Simulation summary

At the PET-MAD-S 1.6 (machine-learned potential) level, trigonal RaMgSbH in P3m1, no. 156 (at the lattice parameters of RaMgAsH) shows an arithmetic mean of the Voigt and Reuss shear moduli of 22.12 GPa, a VRH Young's modulus of 57.95 GPa, an elastic constant C$_{11}$ of 96.72 GPa, an elastic constant C$_{12}$ of 40.33 GPa, an elastic constant C$_{13}$ of 37.62 GPa and an elastic constant C$_{33}$ of 54.31 GPa.